First-principles data

GaInLiNaS₄ (space group I4̄, No. 82) | GGA-PBEsol (remark: doubtful: the cell and its end members may not have kept one structure) | enthalpy of mixing ΔH_mix from the I4̄ end members Li₂InGaS₄ and Na₂InGaS₄ 25.41 meV atom⁻¹